First-principles data

Q: What does DFT (r2SCAN) give for Sc_La in A-La2O3 (N↑ − N↓ equivalent to 1 μB at q = +1 and 0 μB at q = 0) (remark: one charge would lose its carrier to a band; such values missed their lab check)?
A: The effective phonon energy (charge +1, along the +1/0 configuration coordinate) is 14 meV, the relaxation energy (charge 0, from the geometry of charge +1) is 0.69 eV, the Huang Rhys factor (charge 0, from the geometry of charge +1) is 20, the effective phonon energy (charge 0, along the +1/0 configuration coordinate) is 25 meV and the emission width at 0 K (electron capture at charge +1) is 0.44 eV.

Q: What does HSE06 (partly with r²SCAN force constants) + T-matrix give for Pb_Ge in Ge-I (neutral charge state) (remark: not checked against measurements)?
A: The lowest resonant phonon-scattering frequency (sharp or broad, from the scattering phase shifts) is 1.6 THz.